Calculated properties

Calculations on oxygen interstitial defect in a-In-Zn-O, In/Zn = 1/3 (at a site where it rests at charge 0 as a peroxide ion, with O bonded to Zn at 1.98 Å, Zn at 2.04 Å, Zn at 2.42 Å, and O bonded to Zn at 1.98 Å, Zn at 2.04 Å, Fermi level at the conduction band minimum, against ½O2) with HISS (remark: a learned potential made the glass; not checked against measurements, and a related check on crystals missed; one site in one model) yield a formation energy (charge 0) of 0.51 eV and a formation energy (charge -2) of -1.01 eV.
Calculations on Cl on O's site in amorphous In-Ga-Zn oxide (In:Ga:Zn = 2:1:2) (at an O site originally bonded to Zn at 2.03 Å, Zn at 2.08 Å, In at 2.11 Å, In at 2.25 Å, Fermi level at the conduction band minimum, against ½Cl2 and ½O2) with HSE06 (relaxed in HSE06) (remark: a learned potential made the glass; not checked against measurements; one site in one model; includes a lasting rearrangement of the glass; the glass itself moved as HSE06 relaxed it) yield a formation energy (charge -1) of 1.99 eV.
With optB88-vdW//rev-vdW-DF2, we obtain for CH2 adsorbed on CH-precovered Ir(111) with 7.8 CH per nm² (1.03 nm² cell) (remark: the same calculation in rev-vdW-DF2 missed its lab check on clean surfaces) a formation energy (against CH4(g) and H2(g)) of 0.98 eV.
With HISS, we obtain for V_O near the a-HfO2/a-Al2O3 interface (3.1 Å into the amorphous Al2O3 from interface 2, at a site bonded to 3 Al, Fermi level at the VBM of amorphous HfO2, against O2 molecules) (remark: one site in one model; not checked against measurements) a formation energy (charge +1) of 2.51 eV and a formation energy (charge 0) of 6.69 eV.
With HSE06 (relaxed in HSE06), we obtain for interstitial O in amorphous InGaZnO4 (at a site where it rests at charge 0 as a peroxide ion, with O bonded to Ga at 2.00 Å, Zn at 2.28 Å, and O bonded to Ga at 1.93 Å, Zn at 2.14 Å, In at 2.43 Å, Fermi level at the conduction band minimum, against ½O2) (remark: a learned potential made the glass; not checked against measurements, and a related check on crystals missed; one site in one model; includes a lasting rearrangement of the glass) a formation energy (charge -2) of -0.93 eV.
Calculations on substitutional F at the O site in a-InGaZnO with In:Ga:Zn = 3:1:2 (at an O site originally bonded to Ga at 1.90 Å, In at 2.04 Å, In at 2.20 Å, Fermi level at the conduction band minimum, against ½F2 and ½O2) with HSE06 (relaxed in HSE06) (remark: a learned potential made the glass; not checked against measurements; one site in one model) yield a formation energy (charge +1) of -1.46 eV and a formation energy (charge -1) of 0.35 eV.
Calculations on atomic Pt adsorbed on Si-terminated PtSi(011) (axes b < a < c) with rev-vdW-DF2 (remark: this method missed its lab check) yield a formation energy (against Pt(s)) of 0.51 eV.
With RPBE on r2SCAN geometries, we obtain for Pd vacancy (V_Pd) in amorphous Pd80Si20 (mean over sites) (remark: not checked against measurements; a learned potential made the glass; sites were chosen for an easy hop of the host's atom) a formation energy (against bulk Pd) of 1.22 eV.
With r²SCAN, we obtain for an O-vacancy defect near the Hf0.5Zr0.5O2(100) (orthorhombic)/SiO2 (amorphous) interface (5.7 Å into the orthorhombic Hf0.5Zr0.5O2 from interface 2, at a site bonded to 2 Hf + 1 Zr, Fermi level at the VBM of orthorhombic Hf0.5Zr0.5O2, against O2 molecules) (remark: one site in one model; a nearby site is lower; a lower state of another sort isn't counted; not checked against measurements) a formation energy (charge +1) of 3.42 eV.
With rev-vdW-DF2, we obtain for CH3O adsorbed on Si-terminated C54-TiSi2(111) (remark: this method missed its lab check) a formation energy (against CH4(g), H2O(g) and H2(g)) of 0.12 eV.
Calculations on substitutional F at the O site in a-InGaZnO with In:Ga:Zn = 2:1:3 (at an O site originally bonded to In at 2.15 Å, In at 2.18 Å, In at 2.22 Å, In at 2.28 Å, Fermi level at the conduction band minimum, against ½F2 and ½O2) with HSE06 (relaxed in HSE06) (remark: a learned potential made the glass; not checked against measurements; one site in one model; includes a lasting rearrangement of the glass) yield a formation energy (charge -1) of 0.97 eV.
With HSE06, we obtain for V_O near the a-HfO2/a-In2O3 interface (1.7 Å into the amorphous HfO2 from interface 2, at a site bonded to 3 Hf + 1 In, Fermi level at the VBM of amorphous In2O3, against O2 molecules) (remark: one site in one model; a nearby site is lower; a lower state of another sort isn't counted; a lower structure may be missing; not checked against measurements) a formation energy (charge +2) of -2.56 eV.
With HISS, we obtain for interstitial N2 in amorphous In-Zn-O (In:Zn = 1:2) (at a site beside a void where it rests at charge 0 as an N2 molecule, with N bonded to no metal, and N bonded to no metal, Fermi level at the conduction band minimum, against N2 gas) (remark: a learned potential made the glass; not checked against measurements; without dispersion; one site in one model) a formation energy (charge 0) of 1.00 eV.
With HSE06, we obtain for H interstitial near the amorphous HfO2/amorphous InGaZn4O7 interface (0.7 Å into the amorphous HfO2 from interface 2, bonded to 1 O at charge +1, bonded to 1 In + 1 Zn at charge -1, Fermi level at the VBM of amorphous InGaZn4O7, against H2 molecules) (remark: one site in one model; not checked against measurements) a formation energy (charge +1) of -3.65 eV.
Calculations on V_C near the interface of SiO2 on the polar faces of 4H-SiC (0.6 Å into the 4H-SiC from interface 2, the C face, (000-1), of 4H-SiC against SiO2, at a site bonded to 4 Si, Fermi level at the VBM of 4H-SiC, against graphite) with r²SCAN (remark: one site in one model; not checked against measurements) yield a formation energy (charge 0) of 4.47 eV, a formation energy (charge -1) of 6.94 eV and a formation energy (charge -2) of 9.71 eV.
Calculations on interstitial O in a non-crystalline In-Ga-Zn mixed oxide (In:Ga:Zn = 3:2:1 by moles of metal) (at a site where it rests at charge 0 as a peroxide ion, with O bonded to Ga at 1.93 Å, In at 2.28 Å, and O bonded to In at 2.25 Å, Fermi level at the conduction band minimum, against ½O2) with HSE06 (relaxed in HSE06) (remark: a learned potential made the glass; not checked against measurements, and a related check on crystals missed; one site in one model) yield a formation energy (charge -2) of -0.89 eV.